DFT results

[r²SCAN+rVV10] SiHCl3 adsorbed on H-terminated Si(110), with one H on each top Si atom, molecular adsorbate, areal density 0.80 nm⁻²: nearest nonbonded approach of adsorbate Cl to surface H = 3.08 Å, largest-magnitude change in Si-Cl bond length on adsorption (signed) = 0.001 Å, largest-magnitude change in Si-H bond length on adsorption (signed) = 0.000 Å